beryllium mercury lead selenide (BeHgPbSe4) (Aem2, orthorhombic) / GGA-PBEsol / energy relative to the ordered I-4 structure 26.59 meV per atom
Sc4RuPd2Zn (R-3m) / HISS+SOC / computed bandgap energy 0.00 eV
Zr2SiC (P63/mmc, hexagonal) / GGA-PBEsol / V/N 15.8 Å^3/atom
LuCo3CuC (P6/mmm) / MACE-MPA-0 (machine-learned potential) / c44 62.65 GPa / Poisson's ratio (Hill) 0.319 / aggregate compressional wave velocity V_P 4.930 km/s / speed of sound (shear waves, polycrystal) 2.539 km/s / elastic Debye temperature θ_D 369.8 K
cadmium mercury zinc sulfide (Cd2HgZnS4) (Pm, monoclinic), biaxially strained by -3% in the (001) plane / r²SCAN / directionally averaged hole effective mass (harmonic mean) 0.365 m0 / energy difference ΔE with respect to the unstrained lattice 12.35 meV per atom / avg. in-plane stress (+ = tension) -2.626 GPa
Pt3Se4Te2 (Cm), at 4.5 GPa / r2SCAN+rVV10 / computed bandgap energy 0.00 eV
intermetallic MnPd3Zn4 (P4/mmm, tetragonal) / GGA-PBEsol / total magnetic moment per atom 0.35 μB/atom
intermetallic SrPdCu4 (P-6m2, hexagonal), biaxially strained by -1.5% in the (0001) plane / PET-MAD-S 1.6 (machine-learned potential) / energy difference ΔE with respect to the unstrained lattice 2.864 meV per atom / avg. in-plane stress (+ = tension) -1.959 GPa
orthorhombic Bi2Se3 (Pnma, orthorhombic) / HSE / computed minimum direct energy gap 1.515 eV; vs observed: Bi2Se3 (tetradymite type, R-3m): band gap = 0.28 eV
tantalum niobium nitride (TaNbN2) (Imm2, orthorhombic), biaxially strained by +2.4% in the (001) plane, cell otherwise fixed / r²SCAN / near-Fermi-level density of states (DOS, window half-width ≈ 0.2 eV) 0.036 states/eV per atom / energy difference ΔE with respect to the unstrained lattice 31.78 meV per atom / avg. in-plane stress (+ = tension) 18.85 GPa
ZnInPSe (R3m, rhombohedral) / N12 / directionally averaged hole effective mass (harmonic mean) 0.212 m0 / Hill shear modulus 31.56 GPa / Young's modulus (Voigt–Reuss–Hill average) 81.51 GPa / c11 115.3 GPa / c12 44.07 GPa
molybdenum chromium ruthenium boride (MoCrRuB2) (Pnnm, orthorhombic) / GGA-PBE / maximum local spin moment 0.000 μ_B
magnesium tin cadmium selenide (Mg2SnCdSe4) (C2/m, monoclinic) / HSE / minimum distance from Se to its nearest neighbors 2.733 Å / maximum first-shell bond length around selenium 2.964 Å
MgTlO6Br (P-31m, trigonal) / r2SCAN-L / V/N 12.9 Å^3/atom
Br3F (Cmc21, orthorhombic) / HSE06+D3 / maximum first-shell bond length around bromine 2.890 Å
Cd2Mn2SSe3 (P1), +2.4% uniaxial strain along [001], other dimensions held / GGA-PBEsol / conduction-band effective mass 0.19 m0
yttrium chromium aluminum oxide (Y2CrAlO6) (P4/mmm, tetragonal) / CHGNet 0.3.0 (machine-learned potential) (remark: not the ground state) / min. optical phonon freq. at Γ (imag. as negative) -296.0 cm⁻¹
strontium calcium sulfide (Sr3CaS4) (P4/mmm, tetragonal) / evGW0@r2SCAN / computed bandgap energy 4.28 eV
intermetallic Ag3Bi2 (C2/m, monoclinic), lattice fixed to that of Ag3In2 / HSE12s / near-Fermi-level density of states (DOS, window half-width ≈ 0.2 eV) 0.353 states/eV per atom
LaFCl2 (P63/mmc, hexagonal) / HSE06+BSE (remark: doubtful) / lowest direct exciton binding energy 1.415 eV / first bright exciton energy E_X 4.796 eV / BSE refractive index at 589 nm 1.854
PtAg (R-3m), at 2.5 GPa / vdW-DF-cx / computed bandgap energy 0.00 eV
CaVNO2 (I4/mcm, tetragonal) / LDA / V/N 10.2 Å^3/atom
Bi2S2Se (R3m) / r2SCAN+D3(BJ) / conduction-band effective mass 0.21 m0
Rn (Fm-3m, cubic) / MS2 / directionally averaged hole effective mass (harmonic mean) 1.646 m0